Calculated properties

With r2SCAN meta-GGA, we obtain for Ag8AuF6 (space group P-3) an absorption of a small sphere in water (400 to 700 nm) of 16 μm²/μm³ and an absorption of a small sphere in water (700 to 1350 nm) of 19 μm²/μm³.